Computed values

Compound, Symmetry, System, Theory, Result
Li2Mn2(SO4)3, "Fmm2, No. 42", element: Li, "the removal of an element (r2SCAN+U, with a rival that only a learned potential relaxed), in part estimated by learned potentials", energy above competing phases after complete Li removal 57 meV per atom; energy above hull (E_hull) of the Li-free host framework 57 meV per atom
Mn2CrCl6, "Pnnm, No. 58", -, r2SCAN+U, theoretical density 3.04 g/cc; energy relative to the most stable decomposition products 27 meV per atom